First-principles data

Within DFT-r2SCAN, hexagonal VPbS₂ (space group P6₃/mmc) ((112̄0) in-plane biaxial strain of -3%, no out-of-plane cell relaxation) (remark: doubtful) is found to have a density of states within about 0.2 eV of the Fermi level of 0.292 states/eV per atom.

Within WC, trigonal NiCuSn (space group P3m1) is found to have a density of states within about 0.2 eV of the Fermi level of 0.559 states/eV per atom.

hexagonal SnTe (space group P6₃/mmc) was studied in optB88-vdW, where its density of states within about 0.2 eV of the Fermi level equals 0.112 states/eV per atom and its energy relative to the Cmcm structure equals 23.02 meV/atom.

Within revPBE, rhombohedral Fe₂OSe (space group R3̄m) (using the Cd₂OSe cell parameters) is found to have a density of states within about 0.2 eV of the Fermi level of 0.843 states/eV per atom, a mean Fermi velocity of 1.660 10⁵ m/s, a spin polarisation near the Fermi level of -55.46 % and a largest spin moment on one atom of 3.546 μB.

rhombohedral NiSnAs₂ (space group R3m) (ε_[112̄0] = +2%, uniaxial) was studied in DFT-r2SCAN, where its density of states within about 0.2 eV of the Fermi level equals 0.629 states/eV per atom and its mean Fermi velocity equals 5.212 10⁵ m/s.

half-Heusler LuPtBi was studied in DFT-r2SCAN, where its density of states within about 0.2 eV of the Fermi level equals 0.049 states/eV per atom.

Within DFT-PBE, monoclinic Al₂RuFeO₆ (space group C2/m) is found to have a density of states within about 0.2 eV of the Fermi level of 0.583 states/eV per atom, a spin polarisation near the Fermi level of -18.73 % and a largest spin moment on one atom of 2.912 μB.

Within DFT-r2SCAN, orthorhombic Ru₃Cu (space group Pmm2) (using the Ru₃Pt cell parameters) is found to have a density of states within about 0.2 eV of the Fermi level of 1.293 states/eV per atom and a mean Fermi velocity of 2.707 10⁵ m/s.